## Mg<sub>6</sub>TiO<sub>8</sub> (space group Cmcm)
hybrid DFT (HSE06) results
formation energy: -2.87 eV/atom

## Zn<sub>2</sub>SbN<sub>3</sub> (zinc antimony nitride) (space group C2/m), (10-1) face
r²SCAN+rVV10 results
surface energy: 1.14 J/m2

## InGa<sub>3</sub>N<sub>4</sub> (space group Cm)
hybrid DFT (HSE06) results
formation energy: -0.35 eV/atom

## TiSn<sub>3</sub>O<sub>8</sub> (space group Immm)
r²SCANh results
theoretical least direct gap: 3.56 eV
theoretical band gap with spin-orbit coupling: 3.48 eV
density: 6.37 g/cm³
energy above competing phases: 28 meV/atom

## SrPdSe (space group Cmcm)
DFT (r2SCAN) results
net magnetic moment: 0.00 μB/atom

## TiNb2S9 (space group P21/m)
hybrid DFT (HSE06) results
theoretical least direct gap: 1.18 eV

## Bi2GeWO8 (space group P-1)
DFT (r2SCAN) results
density: 8.82 g/cm³
energy above competing phases: 56 meV/atom
cohesive energy: 5.04 eV/atom

## La<sub>3</sub>AsN (space group Cmcm)
DFT (r2SCAN) results
bulk modulus: 71 GPa